DFT results

Formula & Symmetry & Case & Method & Bader charge of the Na atom in charge state -1 [e] \\
\hline
Zn4SeS3 & P-43m & Na on Zn's site, an ordered alloy & r2SCAN & 0.82 \\